Task: estimate the DFT (r2SCAN) result for Ca2Au15Bi2 [R-3m].
Answer: ΔH<sub>f</sub> -0.25 eV per atom

Task: estimate the DFT (r2SCAN) result for Ni2Pt3 [P-1].
Answer: ΔH<sub>f</sub> -0.09 eV per atom